Calculated properties

alpha-Al2O3 [R-3c], C on Al's site next to a vacancy of O, charge +1, C1 symmetry, atom: the defect's C, with 2 O as neighbours | DFT (r2SCAN) | bond angle θ(O-C-O) 113 °